crystal  system  functional  remark  trap energy ET − EV for the +3/+2 transition, with respect to the Al0.25Ga0.75N valence band [eV]  (+3/+2) charge transition level below the CBM of Al0.25Ga0.75N [eV]  thermodynamic charge-state transition energy (+3/+2) measured from the valence band top of amorphous SiO2 [eV]  E_CBM(a-SiO2) − ε(+3/+2) [eV]
V_Al near the SiO2/Al0.25Ga0.75N interface on the polar faces of Al0.25Ga0.75N  3.9 Å into the Al0.25Ga0.75N from interface 2, the N face, (000-1), of Al0.25Ga0.75N against SiO2, at a site bonded to 4 N  hybrid DFT (HSE06)  one site in one model; a metastable level; the defect moves or rebonds away from this site; not converged with the cell's size; this method missed its lab check  1.22  2.50  2.15  5.32